Simulation summary

formula  space group  functional  bulk modulus [GPa]
β-CuPd  -  r²SCAN  174
Y2Rh4AlGe3  P-4m2  r²SCAN  151
As2Ni2Y  P4/nmm  r²SCAN  134
Al3Fe3V2  Immm  r²SCAN  124